First-principles data

r2SCAN run on LiAl(PO4)(OH) (P-1) finished: ρ_calc = 3.02 g/cm^3, formation energy ΔE_cp relative to the most competing phases = -21 meV atom⁻¹, cohesive energy E_c = 5.34 eV atom⁻¹; vs experimental value: density = 3 g/cm³ (montebrasite, calculated from X-ray cell)
r2SCAN run on MoCrAl2B2 (Amm2) finished: ρ_calc = 5.68 g/cm^3, formation energy ΔE_cp relative to the most competing phases = 31 meV atom⁻¹, cohesive energy E_c = 5.16 eV atom⁻¹, density of states at the Fermi level = 0.24 per eV per atom
r2SCAN run on YRh3 (P63/mmc) finished: ρ_calc = 9.65 g/cm^3, formation energy ΔE_cp relative to the most competing phases = -18 meV atom⁻¹, cohesive energy E_c = 5.71 eV atom⁻¹, density of states at the Fermi level = 0.81 per eV per atom
r2SCAN+rVV10 run on Rb3AuPb4 (Pmmn) finished: ρ_calc = 6.68 g/cm^3, formation energy ΔE_cp relative to the most competing phases = -18 meV atom⁻¹, cohesive energy E_c = 2.67 eV atom⁻¹
r2SCAN run on Fe2NiB (I-4) finished: ρ_calc = 7.79 g/cm^3, formation energy ΔE_cp relative to the most competing phases = 61 meV atom⁻¹, cohesive energy E_c = 5.20 eV atom⁻¹, density of states at the Fermi level = 0.60 per eV per atom
r2SCAN run on Mg2VO4 (I41/amd) finished: ρ_calc = 3.77 g/cm^3, formation energy ΔE_cp relative to the most competing phases = 45 meV atom⁻¹, cohesive energy E_c = 5.59 eV atom⁻¹; vs experimental value: Mg2VO4 (spinel, Fd-3m): density = 3.66 g/cm³ (X-ray density)
r2SCAN run on LiHP2O6 (C2/c) finished: ρ_calc = 2.33 g/cm^3, formation energy ΔE_cp relative to the most competing phases = 18 meV atom⁻¹, cohesive energy E_c = 4.93 eV atom⁻¹
r2SCAN run on NaLiS (P4/nmm) finished: ρ_calc = 1.98 g/cm^3, formation energy ΔE_cp relative to the most competing phases = -10 meV atom⁻¹, cohesive energy E_c = 3.27 eV atom⁻¹